TlNpO$_4$ (space group No. 14), temperature: 300; Boltzmann equation in PET-OMat, on a structure that the potential relaxed and DFT didn't; share of the lattice thermal conductivity that is tunnelling between modes at 300 K by the Boltzmann equation in a learned potential 36.50 %; share of the heat-carrying phonons' scattering that is by four-phonon collisions at 300 K by the Boltzmann equation in a learned potential 17.7 %; free path beyond which half of the heat is carried at 300 K by the Boltzmann equation in a learned potential 1.2 nm; lattice thermal conductivity along a at 300 K by the Boltzmann equation in a learned potential 0.21 W/(m K); lattice thermal conductivity along b at 300 K by the Boltzmann equation in a learned potential 1.11 W/(m K); lattice thermal conductivity along c at 300 K by the Boltzmann equation in a learned potential 1.08 W/(m K)
ZnGaPS (space group No. 160); DD-r²SCANH with spin-orbit coupling; excess of the least direct gap over the band gap by DD-r2SCANH 0.13 eV